Calculated properties

Within LDA, CdPt₅ (space group Cmmm) (remark: doubtful: it includes the strain energy of another functional's geometry) is found to have a heat of formation of -0.12 eV per atom. Cu₅Si (space group P-62m) was studied in PET-OMat-S (machine-learned potential), where its heat of formation equals -0.05 eV per atom. Within r2SCAN+rVV10, PbBaF₄ (space group P4/mmm) is found to have a heat of formation of -3.40 eV per atom. Within vdW-DF3-opt2, Al₂PtHf₆ (space group P-62m) is found to have a heat of formation of -0.47 eV per atom.